DFT results

[HSE06@PBE] rock-salt sodium chloride (Fm3̄m): theoretical band gap = 6.28 eV [experiment: band gap 8.6 eV (NaCl structure)]
[WC] trigonal magnesium mercury sulfide (Mg₅HgS₆) (P3m1): theoretical band gap = 1.28 eV
[PBE0@PBE] PbNb2O6 (R3), +1.5% biaxial strain in the (0001) plane, other dimensions held: theoretical band gap = 5.13 eV
[LDA] 15R-zinc sulfide, ε_[11̄00] = +1%, uniaxial: theoretical band gap = 1.73 eV [experiment: unstrained ZnS (β (cubic)): band gap 3.6 eV (direct)]